Q: What does r2SCAN give for interstitial H in amorphous In-Sn-Zn oxide (In:Sn:Zn = 1:1:1) (150-atom sample no. 4) (remark: a learned potential made the glass; not checked against measurements)?
A: The mean relative energy of all O-site configurations vs. the lowest-energy structure found, charge +1 is 0.89 eV and the standard deviation of the energy over all O sites, charge +1 is 0.42 eV.

Task: estimate the HSE06-D3(BJ)//r2SCAN+rVV10 result for a neutral S atom on Si's site in clean P-terminated Si(001)-(2×1) (periodic surface cell, 2.36 nm²) (remark: r2SCAN+rVV10 missed its lab check; its electronic state is in doubt; may include the trapping of the dopant's carrier; the dopant has lost some of that site's bonds).
Answer: segregation energy from layer 9 to layer 4 (between dimer rows), negative if favorable -0.17 eV

Q: What does r2SCAN give for a C-for-O substitution neighboring a Si-for-Zr substitution in monoclinic ZrO<sub>2</sub> (P2<sub>1</sub>/c) (charge -2, at a 4-fold site of O, C1 symmetry, local vibrational mode: the 2nd highest of 2) (remark: its lab check passed, but had no case like this; the structure may be metastable in r2SCAN; may lie within the host's longitudinal optical band)?
A: The harmonic vibrational frequency is 852 cm⁻¹, the harmonic LVM frequency ω with ³⁰Si instead of ²⁸Si as the defect Si atom is 849 cm⁻¹, the vibrational frequency in the harmonic approximation with the defect's C labelled as ¹³C rather than ¹²C is 837 cm⁻¹ and the ω<sub>harm</sub> (¹⁶O→¹⁸O, one O at 1.66 Å from defect Si) is 824 cm⁻¹.

Q: What does HISS + transition-state theory with a kT/h prefactor give for a near-interface Si dangling bond with one Ge and two Si back-bonds at SiO<sub>2</sub>-covered Si<sub>0.5</sub>Ge<sub>0.5</sub>(001) strained to Si (0.8 Å into the Si0.5Ge0.5 from interface 2, total charge +1, reaction: Si-H + H on an anion → bare Si + H2) (remark: one path at one site in one model; the H2 is bound to the site; the reactants have a lower arrangement; the same calculation in HSE06 missed its lab check)?
A: The log10(k<sub>f</sub>/s⁻¹) with zero-point energy correction at 125 °C is 10.1 and the log10(k<sub>f</sub>/s⁻¹) with zero-point energy correction at 400 °C is 11.5.